First-principles data

Within r²SCAN+rVV10, Ce2SiBr2 [No. 166] is found to have a maximum spin moment within an atomic sphere of 1.01 Bohr magnetons.
Within r²SCAN, Zn3Ba2F10 [No. 12] is found to have a shear modulus G of 30.3 GPa, a Young modulus of 80.2 GPa, a Poisson coefficient of 0.33, a D_calc of 5.37 g/cm³, a bulk modulus of 75.4 GPa and an A^U of 0.33.
Within r²SCAN, ordered Hf2Se0.5S0.5 [No. 187] is found to have a volume of 20.1 Å³/atom.
TaCrP [P4/nmm] was studied in r²SCAN, where its calculated SOC-corrected band gap equals 0.00 eV.
Within r²SCAN, In2ZrF11 [Ibam] is found to have an electron effective mass m* of 31.00 mₑ.
Cs5BiO4F2 [Amm2] was studied in r²SCAN+rVV10, where its electron DOS mass m_de equals 0.95 mₑ, its N_C (300 K) equals 2.3e+19 cm⁻³, its gap to the next-higher conduction band equals 2.18 eV, its hole eff. mass equals 4.1 mₑ, its hole DOS mass m_dh equals 8.2 mₑ and its valence band effective density of states N_v at 300 K equals 5.9e+20 cm⁻³.
YPt5Sn2 [Immm] was studied in r²SCAN, where its electronic density of states at the Fermi level N(E_F) equals 0.30 per eV per atom.
Within r²SCAN, Ag7Pd5Ba [No. 44] is found to have a formation energy from the elements of -0.19 eV/atom.
Within r²SCAN, ZnIrRhGe [No. 216] is found to have a mean atoms-in-molecules (AIM) basin volume for Rh of 15.2 Å3, a mean atoms-in-molecules (AIM) basin volume for Ir of 17.9 Å3, a mean atoms-in-molecules (AIM) basin volume for Zn of 9.7 Å3 and a mean atoms-in-molecules (AIM) basin volume for Ge of 11.8 Å3.
Within r²SCAN, ordered W0.5Mo0.5B [No. 119] is found to have a volume of 10.3 Å³/atom.
PtRh6Ni [No. 12] was studied in r²SCAN, where its number of 3d electrons per nickel atom in filled states equals 8.7, its occupied Ni 3d band centre relative to E_F equals -2.18 eV, its number of 4d electrons per rhodium atom in filled states equals 8.2, its occupied Rh 4d band centre relative to E_F equals -3.04 eV, its number of 5d electrons per platinum atom in filled states equals 8.8 and its occupied Pt 5d band centre relative to E_F equals -4.03 eV.
Within r²SCAN+rVV10, Sn4SbSe7 [No. 8] is found to have a number of 4p electrons per selenium atom in filled states of 4.5 and an occupied Se 4p band centre relative to E_F of -3.14 eV.
Al3La9O2 [No. 164] was studied in r²SCAN, where its formation energy from the elements equals -1.04 eV/atom.
Within r²SCAN, YPdBi [P63mc] is found to have an interband imaginary permittivity ε″ at 0.5 eV of 16, an interband imaginary permittivity ε″ at 0.75 eV of 20, an interband imaginary permittivity ε″ at 1 eV of 15, an interband imaginary permittivity ε″ at 1.25 eV of 12, an interband imaginary permittivity ε″ at 1.5 eV of 12 and an interband imaginary permittivity ε″ at 2 eV of 16.
Within r²SCAN, InPd6Ca [No. 187] is found to have a number of 4d electrons per palladium atom in filled states of 9.5, an occupied Pd 4d band centre relative to E_F of -2.30 eV, a number of 5s electrons per indium atom in filled states of 1.1, an occupied In 5s band centre relative to E_F of -6.08 eV, a number of 5p electrons per indium atom in filled states of 2.0 and an occupied In 5p band centre relative to E_F of -3.34 eV.
Within r²SCAN+rVV10, C12H8S4 [No. 2] is found to have an energy above the ground-state hull of 177 meV atom⁻¹, a cohesive energy of 5.08 eV/atom and a D_calc of 1.68 g/cm³.
Within r²SCAN+U, GdCrO3 [Pnma] is found to have a band gap pressure coefficient of 4.7 meV/GPa, a calculated slope of E_g versus the natural logarithm of volume of -0.95 eV, a calculated change in the smallest direct energy gap per unit volumetric strain of -1.18 eV, a log-log slope of magnetic moment versus volume of 0.09 and a bulk modulus of 203 GPa.
Within r²SCAN, RuFeSrGe2 [No. 119] is found to have a number of 3d electrons per iron atom in filled states of 6.7, an occupied Fe 3d band centre relative to E_F of -2.95 eV, a number of 4d electrons per ruthenium atom in filled states of 7.5, an occupied Ru 4d band centre relative to E_F of -2.51 eV, a number of 4s electrons per germanium atom in filled states of 1.5 and an occupied Ge 4s band centre relative to E_F of -9.06 eV.
Y3RhIr2Zn2Sn [Amm2] was studied in r²SCAN, where its average Y Bader charge equals 1.70 e, its average Rh Bader charge equals -1.28 e, its average Ir Bader charge equals -1.90 e, its average Zn Bader charge equals -0.06 e and its average Sn Bader charge equals 0.08 e.
C4HN5 [No. 14] was studied in r²SCAN+rVV10, where its energy separation between the two highest valence bands equals 0.00 eV.
Within r²SCAN, Ba5Ge3 [No. 130] is found to have an average interband dielectric loss factor ε″ over the 800–2500 nm band of 12.
NH5VSe2O7 [No. 11] was studied in r²SCAN+U shifted to the HSE06 gap, where its refractive index n for 589 nm light polarised at 45° to the c axis equals 1.80, its index of refraction for b-polarized light (589 nm) equals 1.90 and its n(589 nm) at 37° from the a axis equals 1.94.
Within r²SCAN+rVV10, C11H18INO [P-1] is found to have an electric field gradient V_zz at O of -17.0 ×10²¹ V/m², a (V_xx − V_yy)/V_zz at the O site of 0.92, an O NQCC (absolute value) of 10.5 MHz, a highest NQR transition frequency for O of 2.82 MHz, an electric field gradient V_zz at N of -1.88 ×10²¹ V/m² and a (V_xx − V_yy)/V_zz at the N site of 0.21.
Within r²SCAN + spin-orbit coupling, Ga2MnSc [No. 63] is found to have a magnetic anisotropy constant K of 0.18 MJ/m³, a magnetocrystalline anisotropy (MCA) of 0.075 meV per magnetic atom, a μ₀H_K of 0.81 T, a magnetic hardness parameter of 0.86, an upper bound on (BH)_max of 61 kJ/m³ and a spin magnetization of 0.55 T.